Computed values

amorphous In92Ge8 oxide; r²SCAN+rVV10 (remark: a learned potential made the glass); density: 6.697 g cm⁻³; modulus of elasticity in tension: 99.6 GPa; average cation coordination number: 5.50; average distance between bonded atoms: 2.142 Å; ΔE_form: -1.78 eV/atom
melt-quenched amorphous 84.8SiO2-8.7Li2O-6.5TiO2 (mol%); r²SCAN+rVV10 (remark: a learned potential made the glass); density: 2.359 g cm⁻³; modulus of elasticity in tension: 65.1 GPa; average cation coordination number: 3.97; average distance between bonded atoms: 1.694 Å; ΔE_form: -2.93 eV/atom
a-Fe83P12Ga5; r2SCAN (remark: a learned potential made the glass); density: 7.338 g cm⁻³; mean coordination: 12.4; average distance between bonded atoms: 2.579 Å; ΔE_form: -0.0362 eV/atom
melt-quenched amorphous 71HfO2-29Y2O3 (mol%); r²SCAN+rVV10 (remark: a learned potential made the glass); density: 7.702 g cm⁻³; modulus of elasticity in tension: 132 GPa; average cation coordination number: 6.48; average distance between bonded atoms: 2.201 Å; ΔE_form: -3.81 eV/atom